First-principles data

BiGaTe3 [Cmc21]; HSE06+D3(BJ) (remark: without LO-TO splitting); ω_max(Γ) 239 cm⁻¹
AgBa₂ReO₆ [Fm3̄m]; vdW-DF3-opt2 (remark: without LO-TO splitting); ω_max(Γ) 808 cm⁻¹
Ag₂Cu₃Al₂ [C2/m], -2% uniaxial strain along [001]; r²SCAN (remark: without LO-TO splitting); ω_max(Γ) 277 cm⁻¹
VMoSi3Ge [Cm]; PBEsol (remark: without LO-TO splitting); ω_max(Γ) 401 cm⁻¹
HfSn3O8 [C2/m]; PBEsol (remark: without LO-TO splitting); ω_max(Γ) 750 cm⁻¹
Be₄Si₃CN₈ [C2], -2.4% uniaxial strain along [001]; PBEsol (remark: without LO-TO splitting); ω_max(Γ) 1046 cm⁻¹
ZrTaSi₂ [P2₁/m]; PBEsol (remark: without LO-TO splitting); ω_max(Γ) 432 cm⁻¹
ordered PbSe₀.₅Te₀.₅ [Pmm2], +2.4% uniaxial strain along [010], other dimensions held; LDA (remark: without LO-TO splitting); ω_max(Γ) 94 cm⁻¹
Ga5AlN6 [P3m1]; PBEsol (remark: without LO-TO splitting); ω_max(Γ) 777 cm⁻¹
ordered Ge₀.₅Si₄.₅C [Pmm2]; PBEsol (remark: without LO-TO splitting); ω_max(Γ) 602 cm⁻¹
ordered Cd₀.₇₅Hg₀.₂₅Te [R3m], at 2 GPa; PBEsol (remark: without LO-TO splitting); ω_max(Γ) 165 cm⁻¹
RbLiMgS₂ [I4̄m2]; PBEsol (remark: without LO-TO splitting); ω_max(Γ) 408 cm⁻¹
Cu₂CdSnSSe₃ [Cm], +3% uniaxial strain along [010], other dimensions held; MACE-MPA-0 (machine-learned potential) (remark: without LO-TO splitting); ω_max(Γ) 275 cm⁻¹
LaCo₂Al [R3̄m], on the lattice of LaPd2Al; HSE12s (remark: doubtful; without LO-TO splitting); ω_max(Γ) 295 cm⁻¹
MnFeIrSn [Pmmm]; PBEsol (remark: without LO-TO splitting); ω_max(Γ) 256 cm⁻¹
cadmium metasilicate (CdSiO₃) [R3̄]; SevenNet-0 (machine-learned potential) (remark: without LO-TO splitting); ω_max(Γ) 756 cm⁻¹